Task: estimate the r2SCAN meta-GGA result for intermetallic SrMg2PtCd (#107) (on the lattice of SrMg2PtIn).
Answer: room-temperature resistivity 15 micro-ohm cm

Task: estimate the DFT (PBEsol) result for the scandium carbide Sc2C (#141) (remark: doubtful).
Answer: room-temperature resistivity 65 micro-ohm cm